AgHg$_{2}$AlS$_{4}$ (space group I$\bar{4}$2m) by time-dependent LDA → energy of the dominant peak in the electron energy-loss spectrum from time-dependent DFT 17.4 eV
LiAlS$_{4}$ (space group P2$_{1}$/c) by time-dependent LDA → energy of the dominant peak in the electron energy-loss spectrum from time-dependent DFT 20.4 eV
PuCl$_{4}$ (space group I4$_{1}$/amd) by time-dependent LDA → energy of the dominant peak in the electron energy-loss spectrum from time-dependent DFT 21.9 eV
RbKS (space group Pnma) by time-dependent LDA → energy of the dominant peak in the electron energy-loss spectrum from time-dependent DFT 24.7 eV
KMgCl$_{3}$ (space group Pm$\bar{3}$m) by time-dependent LDA → energy of the dominant peak in the electron energy-loss spectrum from time-dependent DFT 21.9 eV
Tc5Si3 (space group I4/mcm) by time-dependent r2SCAN → energy of the dominant peak in the electron energy-loss spectrum from time-dependent DFT 24.6 eV
Li3PS4 (space group I-42m) by time-dependent LDA → energy of the dominant peak in the electron energy-loss spectrum from time-dependent DFT 18.5 eV
Zr$_{4}$C$_{3}$H (space group R$\bar{3}$m) by time-dependent LDA → energy of the dominant peak in the electron energy-loss spectrum from time-dependent DFT 20.0 eV
B3 AlAs by time-dependent LDA → energy of the dominant peak in the electron energy-loss spectrum from time-dependent DFT 15.7 eV
AlHS$_{2}$ (space group P2$_{1}$) by time-dependent LDA → energy of the dominant peak in the electron energy-loss spectrum from time-dependent DFT 18.2 eV
MoBe$_{4}$C$_{3}$ (space group R$\bar{3}$m) by time-dependent LDA → energy of the dominant peak in the electron energy-loss spectrum from time-dependent DFT 24.6 eV
Li$_{2}$MgGeS$_{4}$ (space group Pmn2$_{1}$) by time-dependent r2SCAN → energy of the dominant peak in the electron energy-loss spectrum from time-dependent DFT 17.8 eV